Simulation summary

[binary-encounter-Bethe (BEB) theory on Hartree-Fock orbitals with an ωB97M-V threshold] gaseous AlCl2(NSi2H6), name: dichloro(disilylamido)aluminium (remark: not checked against measurements): total electron impact ionisation cross-section at 12 eV = 0.250 Å², total electron impact ionisation cross-section at 15 eV = 1.87 Å², total electron impact ionisation cross-section at 20 eV = 6.40 Å², total electron impact ionisation cross-section at 30 eV = 12.6 Å², total electron impact ionisation cross-section at 50 eV = 17.2 Å², total electron impact ionisation cross-section at 70 eV = 17.9 Å²
[binary-encounter-Bethe (BEB) theory on Hartree-Fock orbitals with an ωB97M-V threshold] gaseous InH3(C2H4), name: (ethylene)trihydridoindium (remark: not checked against measurements): total electron impact ionisation cross-section at 12 eV = 0.764 Å², total electron impact ionisation cross-section at 15 eV = 2.08 Å², total electron impact ionisation cross-section at 20 eV = 4.39 Å², total electron impact ionisation cross-section at 30 eV = 7.51 Å², total electron impact ionisation cross-section at 50 eV = 10.1 Å², total electron impact ionisation cross-section at 70 eV = 10.5 Å²
[binary-encounter-Bethe (BEB) theory on Hartree-Fock orbitals with an ωB97M-V threshold] gaseous ZnCl(OH), name: chloro(hydroxo)zinc (remark: not checked against measurements): total electron impact ionisation cross-section at 12 eV = 0.132 Å², total electron impact ionisation cross-section at 15 eV = 0.982 Å², total electron impact ionisation cross-section at 20 eV = 2.61 Å², total electron impact ionisation cross-section at 30 eV = 4.87 Å², total electron impact ionisation cross-section at 50 eV = 6.95 Å², total electron impact ionisation cross-section at 70 eV = 7.55 Å²
[binary-encounter-Bethe (BEB) theory on Hartree-Fock orbitals with an ωB97M-V threshold] gaseous Li(OAc), name: (acetato)lithium (remark: not checked against measurements): total electron impact ionisation cross-section at 12 eV = 0.192 Å², total electron impact ionisation cross-section at 15 eV = 0.875 Å², total electron impact ionisation cross-section at 20 eV = 2.55 Å², total electron impact ionisation cross-section at 30 eV = 5.29 Å², total electron impact ionisation cross-section at 50 eV = 7.80 Å², total electron impact ionisation cross-section at 70 eV = 8.57 Å²
[binary-encounter-Bethe (BEB) theory on Hartree-Fock orbitals with an ωB97M-V threshold] gaseous AlCl2(OtBu), name: (tert-butoxo)dichloroaluminium (remark: not checked against measurements): total electron impact ionisation cross-section at 12 eV = 0.284 Å², total electron impact ionisation cross-section at 15 eV = 1.76 Å², total electron impact ionisation cross-section at 20 eV = 6.32 Å², total electron impact ionisation cross-section at 30 eV = 13.0 Å², total electron impact ionisation cross-section at 50 eV = 18.7 Å², total electron impact ionisation cross-section at 70 eV = 20.0 Å²
[binary-encounter-Bethe (BEB) theory on Hartree-Fock orbitals with an ωB97M-V threshold] gaseous C2HF, name: fluoroacetylene (remark: not checked against measurements): total electron impact ionisation cross-section at 12 eV = 0.143 Å², total electron impact ionisation cross-section at 15 eV = 0.708 Å², total electron impact ionisation cross-section at 20 eV = 1.48 Å², total electron impact ionisation cross-section at 30 eV = 2.89 Å², total electron impact ionisation cross-section at 50 eV = 4.28 Å², total electron impact ionisation cross-section at 70 eV = 4.71 Å²
[binary-encounter-Bethe (BEB) theory on Hartree-Fock orbitals with an ωB97M-V threshold] gaseous ZnFBr, name: bromofluorozinc (remark: not checked against measurements): total electron impact ionisation cross-section at 12 eV = 0.193 Å², total electron impact ionisation cross-section at 15 eV = 1.08 Å², total electron impact ionisation cross-section at 20 eV = 2.70 Å², total electron impact ionisation cross-section at 30 eV = 4.88 Å², total electron impact ionisation cross-section at 50 eV = 6.76 Å², total electron impact ionisation cross-section at 70 eV = 7.25 Å²
[binary-encounter-Bethe (BEB) theory on Hartree-Fock orbitals with an ωB97M-V threshold] gaseous InF(OH)2, name: fluorodihydroxoindium (remark: not checked against measurements): total electron impact ionisation cross-section at 12 eV = 0.0100 Å², total electron impact ionisation cross-section at 15 eV = 0.332 Å², total electron impact ionisation cross-section at 20 eV = 1.59 Å², total electron impact ionisation cross-section at 30 eV = 3.86 Å², total electron impact ionisation cross-section at 50 eV = 6.46 Å², total electron impact ionisation cross-section at 70 eV = 7.52 Å²
[binary-encounter-Bethe (BEB) theory on Hartree-Fock orbitals with an ωB97M-V threshold] gaseous Si(OH)3(OMe), name: trihydroxy(methoxy)silane (remark: not checked against measurements): total electron impact ionisation cross-section at 12 eV = 0.0840 Å², total electron impact ionisation cross-section at 15 eV = 0.523 Å², total electron impact ionisation cross-section at 20 eV = 2.44 Å², total electron impact ionisation cross-section at 30 eV = 6.17 Å², total electron impact ionisation cross-section at 50 eV = 9.87 Å², total electron impact ionisation cross-section at 70 eV = 11.2 Å²
[binary-encounter-Bethe (BEB) theory on Hartree-Fock orbitals with an ωB97M-V threshold] gaseous Zn(NCO)2, name: bis(isocyanato)zinc (remark: not checked against measurements): total electron impact ionisation cross-section at 12 eV = 0.156 Å², total electron impact ionisation cross-section at 15 eV = 0.948 Å², total electron impact ionisation cross-section at 20 eV = 2.50 Å², total electron impact ionisation cross-section at 30 eV = 5.68 Å², total electron impact ionisation cross-section at 50 eV = 8.94 Å², total electron impact ionisation cross-section at 70 eV = 10.2 Å²
[binary-encounter-Bethe (BEB) theory on Hartree-Fock orbitals with an ωB97M-V threshold] gaseous PCl2(OiPr), name: dichloro(isopropoxy)phosphine (remark: not checked against measurements): total electron impact ionisation cross-section at 12 eV = 0.308 Å², total electron impact ionisation cross-section at 15 eV = 1.63 Å², total electron impact ionisation cross-section at 20 eV = 5.49 Å², total electron impact ionisation cross-section at 30 eV = 11.3 Å², total electron impact ionisation cross-section at 50 eV = 16.5 Å², total electron impact ionisation cross-section at 70 eV = 17.6 Å²
[binary-encounter-Bethe (BEB) theory on Hartree-Fock orbitals with an ωB97M-V threshold] gaseous BeMe2, name: dimethylberyllium (remark: not checked against measurements): total electron impact ionisation cross-section at 12 eV = 0.184 Å², total electron impact ionisation cross-section at 15 eV = 0.966 Å², total electron impact ionisation cross-section at 20 eV = 3.04 Å², total electron impact ionisation cross-section at 30 eV = 5.72 Å², total electron impact ionisation cross-section at 50 eV = 7.76 Å², total electron impact ionisation cross-section at 70 eV = 8.08 Å²
[binary-encounter-Bethe (BEB) theory on Hartree-Fock orbitals with an ωB97M-V threshold] gaseous SiMe3F, name: fluorotrimethylsilane (remark: not checked against measurements): total electron impact ionisation cross-section at 12 eV = 0.256 Å², total electron impact ionisation cross-section at 15 eV = 0.968 Å², total electron impact ionisation cross-section at 20 eV = 3.65 Å², total electron impact ionisation cross-section at 30 eV = 7.84 Å², total electron impact ionisation cross-section at 50 eV = 11.5 Å², total electron impact ionisation cross-section at 70 eV = 12.3 Å²
[binary-encounter-Bethe (BEB) theory on Hartree-Fock orbitals with an ωB97M-V threshold] gaseous GaCl2(OCH2CF3), name: dichloro(2,2,2-trifluoroethoxo)gallium (remark: not checked against measurements): total electron impact ionisation cross-section at 12 eV = 0.0873 Å², total electron impact ionisation cross-section at 15 eV = 1.02 Å², total electron impact ionisation cross-section at 20 eV = 3.61 Å², total electron impact ionisation cross-section at 30 eV = 8.33 Å², total electron impact ionisation cross-section at 50 eV = 13.2 Å², total electron impact ionisation cross-section at 70 eV = 14.9 Å²
[binary-encounter-Bethe (BEB) theory on Hartree-Fock orbitals with an ωB97M-V threshold] gaseous Si(iBu)Cl3, name: trichloro(isobutyl)silane (remark: not checked against measurements): total electron impact ionisation cross-section at 12 eV = 0.130 Å², total electron impact ionisation cross-section at 15 eV = 1.71 Å², total electron impact ionisation cross-section at 20 eV = 6.72 Å², total electron impact ionisation cross-section at 30 eV = 14.1 Å², total electron impact ionisation cross-section at 50 eV = 20.3 Å², total electron impact ionisation cross-section at 70 eV = 21.6 Å²
[binary-encounter-Bethe (BEB) theory on Hartree-Fock orbitals with an ωB97M-V threshold] gaseous HfCl4, name: hafnium tetrachloride (remark: not checked against measurements; Hartree-Fock's electronic state may differ from DFT's): total electron impact ionisation cross-section at 12 eV = 0.00214 Å², total electron impact ionisation cross-section at 15 eV = 1.35 Å², total electron impact ionisation cross-section at 20 eV = 5.43 Å², total electron impact ionisation cross-section at 30 eV = 10.5 Å², total electron impact ionisation cross-section at 50 eV = 14.6 Å², total electron impact ionisation cross-section at 70 eV = 15.3 Å²
[binary-encounter-Bethe (BEB) theory on Hartree-Fock orbitals with an ωB97M-V threshold] gaseous CCl3Br, name: bromotrichloromethane (remark: not checked against measurements): total electron impact ionisation cross-section at 12 eV = 0.315 Å², total electron impact ionisation cross-section at 15 eV = 1.93 Å², total electron impact ionisation cross-section at 20 eV = 5.32 Å², total electron impact ionisation cross-section at 30 eV = 9.99 Å², total electron impact ionisation cross-section at 50 eV = 13.8 Å², total electron impact ionisation cross-section at 70 eV = 14.4 Å²
[binary-encounter-Bethe (BEB) theory on Hartree-Fock orbitals with an ωB97M-V threshold] gaseous RhHCl2, name: dichlorohydridorhodium (remark: not checked against measurements; Hartree-Fock's electronic state may differ from DFT's; a ground state's spin is unsure): total electron impact ionisation cross-section at 12 eV = 0.121 Å², total electron impact ionisation cross-section at 15 eV = 1.32 Å², total electron impact ionisation cross-section at 20 eV = 3.84 Å², total electron impact ionisation cross-section at 30 eV = 7.33 Å², total electron impact ionisation cross-section at 50 eV = 10.2 Å², total electron impact ionisation cross-section at 70 eV = 10.8 Å²
[binary-encounter-Bethe (BEB) theory on Hartree-Fock orbitals with an ωB97M-V threshold] gaseous HO2, name: hydroperoxyl radical (remark: not checked against measurements): total electron impact ionisation cross-section at 12 eV = 0.0125 Å², total electron impact ionisation cross-section at 15 eV = 0.126 Å², total electron impact ionisation cross-section at 20 eV = 0.531 Å², total electron impact ionisation cross-section at 30 eV = 1.47 Å², total electron impact ionisation cross-section at 50 eV = 2.53 Å², total electron impact ionisation cross-section at 70 eV = 2.96 Å²
[binary-encounter-Bethe (BEB) theory on Hartree-Fock orbitals with an ωB97M-V threshold] gaseous TaClBr4, name: tetrabromochlorotantalum (remark: not checked against measurements; Hartree-Fock's electronic state may differ from DFT's): total electron impact ionisation cross-section at 12 eV = 0.619 Å², total electron impact ionisation cross-section at 15 eV = 3.43 Å², total electron impact ionisation cross-section at 20 eV = 9.29 Å², total electron impact ionisation cross-section at 30 eV = 16.2 Å², total electron impact ionisation cross-section at 50 eV = 21.2 Å², total electron impact ionisation cross-section at 70 eV = 21.7 Å²
[binary-encounter-Bethe (BEB) theory on Hartree-Fock orbitals with an ωB97M-V threshold] gaseous SiH2Me2, name: dimethylsilane (remark: not checked against measurements): total electron impact ionisation cross-section at 12 eV = 0.0977 Å², total electron impact ionisation cross-section at 15 eV = 1.01 Å², total electron impact ionisation cross-section at 20 eV = 3.42 Å², total electron impact ionisation cross-section at 30 eV = 6.83 Å², total electron impact ionisation cross-section at 50 eV = 9.41 Å², total electron impact ionisation cross-section at 70 eV = 9.81 Å²
[binary-encounter-Bethe (BEB) theory on Hartree-Fock orbitals with an ωB97M-V threshold] gaseous SiHCl2Br, name: bromodichlorosilane (remark: not checked against measurements): total electron impact ionisation cross-section at 12 eV = 0.108 Å², total electron impact ionisation cross-section at 15 eV = 1.42 Å², total electron impact ionisation cross-section at 20 eV = 4.62 Å², total electron impact ionisation cross-section at 30 eV = 8.89 Å², total electron impact ionisation cross-section at 50 eV = 12.1 Å², total electron impact ionisation cross-section at 70 eV = 12.6 Å²
[binary-encounter-Bethe (BEB) theory on Hartree-Fock orbitals with an ωB97M-V threshold] gaseous GeCl4(NHMe2), name: tetrachloro(dimethylamine)germanium (remark: not checked against measurements): total electron impact ionisation cross-section at 12 eV = 0.412 Å², total electron impact ionisation cross-section at 15 eV = 2.54 Å², total electron impact ionisation cross-section at 20 eV = 7.73 Å², total electron impact ionisation cross-section at 30 eV = 15.2 Å², total electron impact ionisation cross-section at 50 eV = 21.4 Å², total electron impact ionisation cross-section at 70 eV = 22.7 Å²
[binary-encounter-Bethe (BEB) theory on Hartree-Fock orbitals with an ωB97M-V threshold] gaseous PClBr2, name: dibromochlorophosphine (remark: not checked against measurements): total electron impact ionisation cross-section at 12 eV = 0.444 Å², total electron impact ionisation cross-section at 15 eV = 2.28 Å², total electron impact ionisation cross-section at 20 eV = 5.82 Å², total electron impact ionisation cross-section at 30 eV = 10.2 Å², total electron impact ionisation cross-section at 50 eV = 13.4 Å², total electron impact ionisation cross-section at 70 eV = 13.7 Å²
[binary-encounter-Bethe (BEB) theory on Hartree-Fock orbitals with an ωB97M-V threshold] gaseous AsO(OH)2, name: dihydroxooxoarsenic (remark: not checked against measurements; its ionization threshold is unsure): total electron impact ionisation cross-section at 12 eV = 0.120 Å², total electron impact ionisation cross-section at 15 eV = 0.461 Å², total electron impact ionisation cross-section at 20 eV = 1.70 Å², total electron impact ionisation cross-section at 30 eV = 4.08 Å², total electron impact ionisation cross-section at 50 eV = 6.40 Å², total electron impact ionisation cross-section at 70 eV = 7.21 Å²
[binary-encounter-Bethe (BEB) theory on Hartree-Fock orbitals with an ωB97M-V threshold] gaseous WOBr4, name: tetrabromooxotungsten (remark: not checked against measurements; Hartree-Fock's electronic state may differ from DFT's): total electron impact ionisation cross-section at 12 eV = 0.458 Å², total electron impact ionisation cross-section at 15 eV = 2.94 Å², total electron impact ionisation cross-section at 20 eV = 7.88 Å², total electron impact ionisation cross-section at 30 eV = 14.1 Å², total electron impact ionisation cross-section at 50 eV = 18.8 Å², total electron impact ionisation cross-section at 70 eV = 19.5 Å²
[binary-encounter-Bethe (BEB) theory on Hartree-Fock orbitals with an ωB97M-V threshold] gaseous MoO2EtCl, name: chloro(ethyl)dioxomolybdenum (remark: not checked against measurements; Hartree-Fock's electronic state may differ from DFT's): total electron impact ionisation cross-section at 12 eV = 0.129 Å², total electron impact ionisation cross-section at 15 eV = 0.827 Å², total electron impact ionisation cross-section at 20 eV = 3.69 Å², total electron impact ionisation cross-section at 30 eV = 8.30 Å², total electron impact ionisation cross-section at 50 eV = 12.5 Å², total electron impact ionisation cross-section at 70 eV = 13.8 Å²
[binary-encounter-Bethe (BEB) theory on Hartree-Fock orbitals with an ωB97M-V threshold] gaseous H2CN, name: methaniminyl radical (remark: not checked against measurements): total electron impact ionisation cross-section at 12 eV = 0.0741 Å², total electron impact ionisation cross-section at 15 eV = 0.358 Å², total electron impact ionisation cross-section at 20 eV = 1.10 Å², total electron impact ionisation cross-section at 30 eV = 2.40 Å², total electron impact ionisation cross-section at 50 eV = 3.61 Å², total electron impact ionisation cross-section at 70 eV = 3.95 Å²
[binary-encounter-Bethe (BEB) theory on Hartree-Fock orbitals with an ωB97M-V threshold] gaseous Si(OH)2(OEt)2, name: diethoxydihydroxysilane (remark: not checked against measurements): total electron impact ionisation cross-section at 12 eV = 0.136 Å², total electron impact ionisation cross-section at 15 eV = 1.05 Å², total electron impact ionisation cross-section at 20 eV = 4.55 Å², total electron impact ionisation cross-section at 30 eV = 10.8 Å², total electron impact ionisation cross-section at 50 eV = 16.7 Å², total electron impact ionisation cross-section at 70 eV = 18.5 Å²
[binary-encounter-Bethe (BEB) theory on Hartree-Fock orbitals with an ωB97M-V threshold] gaseous ScCl3(NCMe), name: (acetonitrile)trichloroscandium (remark: not checked against measurements; Hartree-Fock's electronic state may differ from DFT's): total electron impact ionisation cross-section at 12 eV = 0.219 Å², total electron impact ionisation cross-section at 15 eV = 2.61 Å², total electron impact ionisation cross-section at 20 eV = 6.84 Å², total electron impact ionisation cross-section at 30 eV = 12.6 Å², total electron impact ionisation cross-section at 50 eV = 17.3 Å², total electron impact ionisation cross-section at 70 eV = 18.3 Å²
[binary-encounter-Bethe (BEB) theory on Hartree-Fock orbitals with an ωB97M-V threshold] gaseous WO2Cl, name: chlorodioxotungsten (remark: not checked against measurements; Hartree-Fock's electronic state may differ from DFT's): total electron impact ionisation cross-section at 12 eV = 0.110 Å², total electron impact ionisation cross-section at 15 eV = 0.563 Å², total electron impact ionisation cross-section at 20 eV = 2.48 Å², total electron impact ionisation cross-section at 30 eV = 5.42 Å², total electron impact ionisation cross-section at 50 eV = 8.09 Å², total electron impact ionisation cross-section at 70 eV = 8.91 Å²
[binary-encounter-Bethe (BEB) theory on Hartree-Fock orbitals with an ωB97M-V threshold] gaseous Si(OMe)3(OtBu), name: (tert-butoxy)trimethoxysilane (remark: not checked against measurements): total electron impact ionisation cross-section at 12 eV = 0.185 Å², total electron impact ionisation cross-section at 15 eV = 1.70 Å², total electron impact ionisation cross-section at 20 eV = 6.70 Å², total electron impact ionisation cross-section at 30 eV = 15.4 Å², total electron impact ionisation cross-section at 50 eV = 23.6 Å², total electron impact ionisation cross-section at 70 eV = 26.0 Å²